Crystal; Space group; Case; Theory; Result
RbAuTe2; P4/mbm; -; r2SCAN+rVV10; V/N 35.0 Å³/atom
tetragonal Cu3In3SiSe8; P-4; -; r2SCAN; lattice contribution to the thermal conductivity at 300 K, maximized over direction (Boltzmann equation, r2SCAN functional) 4.31 W m⁻¹ K⁻¹
rhombohedral Sr2AsBr; R-3m; (10-14) slab; r2SCAN+rVV10; surface formation energy 0.50 J m⁻²
pyrite-type CdSe2; -; temperature: 600, carriers: electrons, doping: 19; AMSET, without screening, in r2SCAN with spin-orbit coupling; "electron mobility at 600 K (AMSET) 11 cm² V⁻¹ s⁻¹; Seebeck coefficient calculated with AMSET at 600 K and an electron concentration of 10¹⁹ cm⁻³ -469 uV/K; AMSET-calculated power factor (PF) at 600 K, maximised over electron concentration 15.6 μW/(cm K²)"
KCrSnS4; Pm; -; r2SCAN; V/N 24.6 Å³/atom
BiAl(BO3)2; C2; -; HSEsol; V/N 13.7 Å³/atom
orthorhombic Ca3Bi2O; Pbam; -; HSE06; computed bandgap 0.00 eV
cubic Ta2Co6B; Fm-3m; (111) slab; r2SCAN; workfunction 5.23 eV